DFT results

r2SCAN meta-GGA predicts that Heusler ScPt2Al has a shear modulus of 15 GPa and an elastic modulus (E) of 44 GPa.
r2SCAN+D4 gives Lu8Hf3Se18 (C2/m) a shear modulus of 29 GPa and an elastic modulus (E) of 70 GPa.
r2SCAN meta-GGA gives LiCaB10 (Cmmm, #65) a shear modulus of 84.5 GPa and an elastic modulus (E) of 213 GPa.
r2SCAN meta-GGA gives BaSc3Ru2Ge (I4/mmm, #139) a shear modulus of 22 GPa and an elastic modulus (E) of 51 GPa.